First-principles data

Formula	Space group	Functional	net magnetization [Bohr magnetons per atom]
Ag2HgGeSe3S	P1, triclinic	r²SCAN+rVV10	0.0